Calculated properties

## water-solvated [Ag(C3H3O4)(H2O)2] complex, distorted T-shaped, singlet, ligand bound by 1 carboxyl O, protonated at carboxyl O; ligand, in any protonation state: malonate
ωB97M-V/SMD//B3LYP-D4 with no outer waters results
Wiberg bond order of the Ag–O(carboxyl) bond: 0.20
smallest Ag–O(water) Wiberg bond index (WBI): 0.07
max. WBI(Ag–OH2): 0.14